| compound | space group | case | theory | result | lab value |
|---|---|---|---|---|---|
| MgBe₃Te₄ | No. 121 | carriers: holes | a model fitted to full electron-phonon transport (PBEsol, on bands fitted to HSE06's, with spin-orbit coupling) | highest direction-averaged hole power factor (PF), modeled by a fit to full matrix elements 13 μW/(cm K²) | - |
| AlN | No. 216 | temperature: 300, grain: 20 | Boltzmann equation in r2SCAN | κ_l,avg (300 K, phonon BTE, r2SCAN) 312.82 W/(m·K); worst-direction phonon thermal conductivity k_ph at room temperature (Boltzmann transport, r2SCAN) 312.82 W/(m·K); ratio of largest to smallest principal lattice thermal conductivity at room temperature from the phonon Boltzmann equation at the r²SCAN level 1.00; r2SCAN Boltzmann-equation mean phonon linewidth relative to frequency at room temperature 0.20 %; fraction of the phonon thermal conductivity carried by interband tunneling at room temperature (r2SCAN BTE) 1.00 %; average lattice thermal conductivity at room temperature for a grain size of 20 nm (r2SCAN) 41.3 W/(m·K) | AlN (wurtzite, P63mc): thermal conductivity 260 W/(m K) |
| Ba₃YRuO₆ | No. 167 | - | DFT-r2SCAN | largest local moment 0.64 μ_B; magnetization 0.07 T; energy gain of the FM state over the most stable alternative spin configuration 1 meV per magnetic atom | - |
| Sn₄Sb | No. 12 | (510) slab | DFT-r2SCAN | vacuum work function 4.36 eV | - |